Formula, Symmetry, Case, Functional, Remark, Result
NiCs₂Po₂, Immm, "(010) surface, slab thickness = 4.2 Å", HSE12, doubtful: it includes the strain energy of another functional's geometry, surface energy γ 0.4 J/m2
FeYF₆, Fm-3m, "(001) surface, slab thickness = 4.1 Å", HISS, -, max. atomic spin moment m_s 4.201 μ_B
Al₆CrTi, P4/mmm, "V_Cr⁰ center, supercell of 32 atoms", GGA-PBEsol, -, electronic DOS in a window of about ±0.4 eV centered on the Fermi energy 0.420 states/eV per atom; spin polarisation of the electronic states near the Fermi level 7.22 %; net spin magnetic moment per cell 2.995 μ_B; max. atomic spin moment m_s 1.817 μ_B
ZnMnAsO, P4mm, -, r²SCAN, -, max. atomic spin moment m_s 3.871 μ_B
Ge₂Mg₂Se₂STe, Cm, -, r²SCAN, -, electron effective mass m* 0.38 mₑ
Cr₃Si₄, I4/mmm, "(110) surface, slab thickness = 4.3 Å", r2SCAN+SOC, -, calculated VBM–CBM gap 0.0 eV
Ga₃Ti₂, P4/m, "(100) surface, slab thickness = 9.3 Å", HSE, -, work function 4.1 eV
Au₆PdMg, Fmmm, -, r²SCAN, -, electronic DOS in a window of about ±0.4 eV centered on the Fermi energy 0.312 states/eV per atom
Cu₆Pt₅, P1, "Cu_Pt⁰ center (site 4 of 5), supercell of 33 atoms", HSE, -, electronic DOS in a window of about ±0.4 eV centered on the Fermi energy 0.378 states/eV per atom
MgCa₂BaSi₂O₈, P-3, -, DFT-LDA, -, calculated VBM–CBM gap 5.1 eV
HgCu₂GeSTe₃, Cm, "(010) surface, slab thickness = 8.5 Å", SCAN+rVV10, -, IP 5.2 eV
Co₃Fe₂Ni₂, Cm, -, HSE, -, calculated VBM–CBM gap 0.0 eV
ordered PbS₀.₂₅Se₀.₇₅, C2/m, "(010) surface, slab thickness = 6.4 Å", GGA-PBEsol, -, work function 4.3 eV
cobalt(II) chromate (CoCrO₄), Cmcm, "(110) surface, slab thickness = 8.9 Å", r²SCAN, -, IP 5.3 eV
Li₂SiTeSe₂, Cmc2₁, -, WC, -, hole effective mass m_h* harmonically averaged over directions 0.485 mₑ
Ni₃Pt₄W₂, C2/m, "(001) surface, slab thickness = 15.1 Å", PBEsol+DMFT, -, largest screened d-shell local moment in the paramagnetic phase 0.186 μ_B; largest unscreened (instantaneous) d-shell local moment 1.052 μ_B; mass enhancement m*/m 1.270
SmAu2Si2, I4/mmm, "(100) surface, 4.3 Å film", GGA-PBEsol, -, calculated VBM–CBM gap 0.0 eV
Y2Ga4ScAlN8, Amm2, -, PET-OMAD-S (machine-learned potential), -, bulk modulus 148 GPa
Fe3Ni, R-3m, "(0001) surface, 4.8 Å film", DFT-LDA, -, work function 4.0 eV
monazite-type lanthanum orthoarsenate, -, "V_O⁰ center (site 4 of 4), 24-atom supercell, referenced to the pure elements", r²SCAN, -, E_form 2.6 eV
Ba₃Na₃AsSb₂, P-62m, "(10-10) surface, slab thickness = 7.2 Å", HSE, -, calculated VBM–CBM gap 0.7 eV
CuPd₈Y₃, Cm, "V_Pd⁰ center (site 2 of 4), supercell of 36 atoms", r²SCAN, -, mean outward NN displacement Δr around the defect -0.219 Å; largest displacement magnitude among host-lattice atoms 0.403 Å
strontium aluminum niobate (Sr₂AlNbO₆), Fm-3m, "Re_Nb center, substituted fraction x = 1/4", r²SCAN, -, calculated largest energy gap near the Fermi level 1.714 eV; calculated energy gap between occupied and unoccupied states 0.000 eV
trilithium niobate (Li₃NbO₄), I-43m, "Ni_Li center, substituted fraction x = 1/12", LDA+U, -, calculated energy gap between occupied and unoccupied states 0.875 eV
Be2Cd2Zn3S7, Cm, "neutral S vacancy (next to 1 Be, 1 Cd and 2 Zn), 42-atom cell", HSE, -, calculated largest energy gap near the Fermi level 2.952 eV; calculated energy gap between occupied and unoccupied states 2.952 eV
HfTa4C5, I4/m, "(001) surface, 6.7 Å film", GGA-PBEsol, -, calculated VBM–CBM gap 0.0 eV
B₄PAs₂Sb, Cm, "(010) surface, slab thickness = 5.1 Å", HISS+SOC, -, IP 6.1 eV
Mg3ZnAl, C2/m, "(110) surface, 4.2 Å film", HISS, -, calculated VBM–CBM gap 0.0 eV
B5N4As, Imm2, "Zn substituting for B (next to 3 N), 10% Zn", vdW-DF2, -, electronic DOS in a window of about ±0.4 eV centered on the Fermi energy 0.024 states/eV per atom
IrMoV₁₄, P4/mmm, "v_V⁰ center (site 2 of 5), supercell of 32 atoms", r2SCAN+SOC, -, electronic DOS in a window of about ±0.4 eV centered on the Fermi energy 1.217 states/eV per atom
Pb₄O₂SBr₂, C2/m, "2D sheet, 1-layer", r²SCAN, -, CBM depth below vacuum 3.5 eV
Au₃Sb₂, Pbam, -, HSE, doubtful: it includes the strain energy of another functional's geometry, formation enthalpy 0.0 eV per atom